Computed values

| compound | space group | case | functional | remark | result |
|---|---|---|---|---|---|
| ZrC | Fm-3m, No. 225 | chromium diffusing interstitially | optB86b-vdW on r²SCAN geometries | not checked against measurements | Em (3D) 1.20 eV; highest saddle-point energy along the Cr diffusion path relative to bulk Cr 7.32 eV |
| alpha-Al2O3 | R-3c | La on Al's site next to interstitial O, in its lowest form at each charge | HSE06 | the supercell may bias an open shell's anisotropy; not checked against measurements | ΔEf (q = +1, EF = E_VBM) at a hydrostatic volume change ΔV/V0 = -1.5% 659 meV; ΔEf (q = +1, EF = E_VBM) at a hydrostatic volume change ΔV/V0 = +1.5% -642 meV; formation energy at -2% (001) biaxial strain relative to the unstrained crystal, charge state +1, Fermi level at the valence band maximum 1792 meV; formation energy at +2% (001) biaxial strain relative to the unstrained crystal, charge state +1, Fermi level at the valence band maximum -1465 meV; strain-induced shift in formation energy for the lowest-energy defect orientation, uniaxial stress along [100], -1% strain, q = +1, EF = E_VBM 249 meV; strain-induced shift in formation energy for the lowest-energy defect orientation, uniaxial stress along [100], +1% strain, q = +1, EF = E_VBM -301 meV |
| HfZrO4 | Pc, No. 7 | V(O)–Al(Zr) complex, spin-1/2 center of approximate C1 symmetry in the 0 charge state, on the O site bonded to 2 Hf and 2 Zr (mean bond length 2.19 Å), polar o-phase, Hf and Zr ordered on alternate (001) planes | PBEsol on HSE06 geometries | - | total net spin on aluminum atoms 0.00 electrons; total net spin on hafnium atoms 0.32 electrons; total net spin on oxygen atoms 0.32 electrons; total net spin on zirconium atoms 0.36 electrons |
| Ga-Zn-O in the amorphous phase (Ga:Zn at. ratio 5:1) | - | Ga atom (bonded to 5 O; to 4 O without the defect; 3.80 Å from the defect) at an O vacancy with one H 2.0 Å away (charge -1; as H on metal; the missing O was bonded to 3 Ga; the metals nearest to the vacant site are Ga at 1.2 Å, Ga at 1.5 Å, Ga at 2.9 Å, Ga at 3.3 Å and Ga at 3.5 Å) | r2SCAN | such values missed their lab check; a learned potential made the glass; metals trap two of the electrons; includes a lasting rearrangement of the glass | ⁷¹Ga QCC (C_Q) 17.8 MHz; quadrupolar asymmetry 0.48 |
| hexagonal La2O3 | P-3m1, No. 164 | Cu(La) center, charge -2, atom: O with 3 La at 2.30 to 2.33 Å, 2.5 Å from the defect | r²SCAN ΔSCF | such values missed their lab check | O 1s BE shift referenced to the same crystallographic site in the pristine host -0.61 eV; O 1s core-level shift with respect to the site-averaged pristine bulk value -0.48 eV; initial-state contribution to the O 1s core-level shift relative to the same site in the perfect crystal -0.52 eV; final-state relaxation contribution to the O 1s BE shift from the perfect-lattice value at the same site -0.09 eV |
| substitutional Mg at the Zr site 4.3 Å below the Si-terminated ZrSi2(021) surface | - | setting with b > a > c | BEEF-vdW on rescaled rev-vdW-DF2 geometries | the same calculation in rev-vdW-DF2 missed its lab check on pure metals | E_sub (Mg replacing Zr, solid Mg and Zr as references) 3.19 eV; solute segregation energy (zero at the corresponding site 4.6 Å deep, negative where this site is more stable) 0.10 eV |
| amorphous In-Ga-Zn oxide (In:Ga:Zn = 3:1:1) | - | Zn atom (neighbours O at 1.89, 1.94, 1.96 and 2.06 Å; nearest metal In at 2.97 Å; 2.29 Å from the defect) at interstitial H (charge +1; as a hydroxyl; nearest metals Zn at 2.3 Å, Zn at 2.5 Å, In at 2.6 Å, In at 2.8 Å and In at 2.8 Å) | LAK ΔSCF on r²SCAN geometries | not checked against measurements; a learned potential made the glass; includes a lasting rearrangement of the glass; without the cell's charged background, about 0.2 eV higher per unit of positive charge | core-electron binding energy shift ΔCEBE of Zn 2p from the Zn mean in the defect-free film 0.22 eV |
| In-Zn-O in the amorphous phase (In:Zn at. ratio 1:1) | - | In atom (bonded to 5 O at 2.08 to 2.23 Å), quenched sample no. 5, free of defects | r²SCAN with semicore states | such values missed their lab check, which had only other elements; a learned potential made the glass; the sign means little, as η is near 1 | C_Q(¹¹⁵In) 110 MHz |
| magnesium and tungsten co-doped tetragonal-phase Hf0.5Zr0.5O2 (P42/nmc), at 6.25% and 6.25% of cation sites, respectively | - | stress-free, Hf14Zr14Mg2W2O64 SQS supercell, one configuration | r²SCAN+rVV10 | the tetragonal cell is distorted, and is tetragonal only on average | cell volume normalised by the number of cation sites 33.53 Å3 |
| GaAlSb2 | P-4m2, No. 115 | Cu(Ga) center, ordered phase of the alloy | DD-RSH-CAM | spin-orbit coupling matters here, and is left out; may be too deep; less sure for a partly filled d or f shell; a charge may not be stable; this method missed its lab check | (-/2-) thermodynamic transition level above the valence band edge 0.49 eV; (-/2-) thermodynamic transition level below the conduction band edge 0.67 eV |
| dissociation of adsorbed MoI4 into adsorbed MoI3 and I on H-precovered Mo(110) (10.7 H atoms per nm²) | - | supercell area of 1.12 nm² | rev-vdW-DF2 | this method missed its lab check on clean surfaces' barriers; it may split as it lands; the barrier may be too high, as the path starts above the reactants' lowest state | activation energy from the adsorbed reactant 0.80 eV |
| β-ZrF4(100) with one added ZrF4 unit | - | reaction Zr* + 4 F* + CH3COOH(g) → ZrF3(CH3COO)(g) + HF(g) at the added Zr atom (originally bonded to 6 F), 1.54 nm² supercell | r²SCAN+rVV10 | this method missed its lab check on which materials etch | overall reaction energy, normalised to the number of atoms removed 2.13 eV |